Nb2NiSe4S2 (space group C2/m) by r2SCAN+rVV10 → real part ε1 of the complex permittivity for 633 nm light 11, imaginary part of the dielectric function at 633 nm 10
InHf4S8 (indium hafnium sulfide) (space group R-3m) by r2SCAN+rVV10 → real part ε1 of the complex permittivity for 633 nm light 7.6, imaginary part of the dielectric function at 633 nm 2.0
Pd-Sn-Bi compound Pd5SnBi (space group P4/mmm) by r²SCAN → real part ε1 of the complex permittivity for 633 nm light -13, imaginary part of the dielectric function at 633 nm 22
SrPt5Si3 (space group Cmcm) by r²SCAN → real part ε1 of the complex permittivity for 633 nm light 1.2, imaginary part of the dielectric function at 633 nm 19